{"compound": "PbSi4C4Sn", "space_group": "#156", "system": "(0001) in-plane biaxial strain of +2.4%", "method": "rev-vdW-DF2", "strain normal to the (0001) plane [%]": -0.333}
{"compound": "Hf3CN2", "space_group": "#182", "system": "(0001) in-plane biaxial strain of +0.8%", "method": "DFT (r2SCAN)", "strain normal to the (0001) plane [%]": -0.245}
{"compound": "HgZn3S4", "space_group": "#156", "system": "(0001) in-plane biaxial strain of -1.5%", "method": "DFT (PBE)", "strain normal to the (0001) plane [%]": 0.951}
{"compound": "Si5Ge2Sn3", "space_group": "#160", "system": "(0001) in-plane biaxial strain of -3%", "method": "DFT (PBEsol)", "strain normal to the (0001) plane [%]": 2.326}
{"compound": "WMoS2Se2", "space_group": "#187", "system": "(0001) in-plane biaxial strain of +1.5%", "method": "PBE+D3(BJ)", "strain normal to the (0001) plane [%]": -0.524}
{"compound": "AlBNAs", "space_group": "#160", "system": "(0001) in-plane biaxial strain of -1.5%", "method": "DFT (PBEsol)", "strain normal to the (0001) plane [%]": 0.460}
{"compound": "Na2HCl", "space_group": "R-3m", "system": "-2.4% biaxial strain in the (0001) plane", "method": "DFT (PBEsol)", "strain normal to the (0001) plane [%]": 1.392}
{"compound": "In2SeS", "space_group": "#160", "system": "(0001) in-plane biaxial strain of +0.75%", "method": "PBE+D3(BJ)", "strain normal to the (0001) plane [%]": -0.624}
{"compound": "CuZnSe2", "space_group": "#160", "system": "(0001) in-plane biaxial strain of +1%", "method": "DFT (r2SCAN)", "strain normal to the (0001) plane [%]": -0.858}
{"compound": "InBP2", "space_group": "#160", "system": "(0001) in-plane biaxial strain of +1.2%", "method": "DFT (PBEsol)", "strain normal to the (0001) plane [%]": -0.556}
{"compound": "W3Mo5N8", "space_group": "#164", "system": "(0001) in-plane biaxial strain of -2%", "method": "DFT (r2SCAN)", "strain normal to the (0001) plane [%]": 1.120}
{"compound": "Al6N5P", "space_group": "#156", "system": "(0001) in-plane biaxial strain of +1%", "method": "DFT (PBEsol)", "strain normal to the (0001) plane [%]": -0.677}
{"compound": "Sc3In2N5", "space_group": "#166", "system": "(0001) in-plane biaxial strain of -1.6%", "method": "DFT (PBEsol)", "strain normal to the (0001) plane [%]": 0.837}
{"compound": "GeSSe", "space_group": "#164", "system": "(0001) in-plane biaxial strain of -0.75%", "method": "PBE+D3(BJ)", "strain normal to the (0001) plane [%]": 0.602}
{"compound": "MnHfO3", "space_group": "#161", "system": "(0001) in-plane biaxial strain of +1.5%", "method": "DFT (PBE)", "strain normal to the (0001) plane [%]": -1.518}
{"compound": "wurtzite MgTe", "space_group": "P63mc", "system": "-1% biaxial strain in the (0001) plane", "method": "DFT (PBE)", "strain normal to the (0001) plane [%]": 0.833}